rhombohedral Sr2AgO2Br (R-3m), (11-20) face, film thickness 6.0 Å by PET-OMat-S (machine-learned potential) -> surface energy 0.6 J/m²
Nb2WMo2S10, vanadium substitutional on Mo (site 2 of 2) in a sheet, 1 out of 4 by HSE06 -> theoretical widest gap near the Fermi level 1.152 eV, theoretical gap between filled and empty levels 0.000 eV
monoclinic CaNi4Au8 (C2/m) by HSE06 -> density of states within about 0.4 eV of the Fermi level 0.400 states/eV per atom
cubic CuBC4N4 (P-43m), Cd substitutional on Cu (CdCu), 1 out of 4 by N12 (remark: doubtful: the moment doesn't fit the electron count, so bands are partly filled on this k-mesh) -> theoretical widest gap near the Fermi level 3.058 eV, theoretical gap between filled and empty levels 0.000 eV
monoclinic PdTe2O5 (C2/c) by GW (G₀W₀@r2SCAN) -> theoretical widest gap near the Fermi level 2.382 eV, theoretical gap between filled and empty levels 2.382 eV
Zr8Ni (I4/mmm) by PBEsol -> volume 21 Å³ per atom
monoclinic Sc2Ag3Ga2 (C2/m), Zn substitutional on Ga (ZnGa), 1 out of 8 by HSE06 -> density of states within about 0.4 eV of the Fermi level 0.448 states/eV per atom
Heusler TaCo2Al, Zn substitutional on Co (ZnCo), 1 out of 16 by r2SCAN+rVV10 (remark: doubtful: the average over energy may be far from the value at the Fermi level itself, and can even change the other way) -> density of states within about 0.4 eV of the Fermi level 0.227 states/eV per atom, spin polarisation near the Fermi level 59.04 %